Q: What does DFT (r2SCAN) give for Au$_2$IrO$_3$ (space group C2/m, monoclinic)?
A: The mass density is 12.76 g cm⁻³, the decomposition energy (negative if stable) is 266 meV atom⁻¹, the cohesive energy E$_c$ is 4.00 eV/atom and the total DOS at the Fermi energy is 0.40 per eV per atom.

Task: estimate the DFT (r2SCAN) result for SrBi$_2$MgSe$_5$ (space group Pnma, orthorhombic) (no spin).
Answer: mass density 6.18 g cm⁻³ and cohesive energy E$_c$ 3.36 eV/atom